Calculated properties

According to r2SCAN, a Ga dangling bond (backed by three As) with added Cl near the interface of Al2O3 on In0.5Ga0.5As(110) (1.1 Å into the In0.5Ga0.5As from interface 1, the upper (110) face of In0.5Ga0.5As against Al2O3) (remark: one site in one model; shallow levels aren't counted; a lower structure may be missing; the passivant also bonds to other atoms) has a stable charge across the gap of In0.5Ga0.5As of 0.00 e.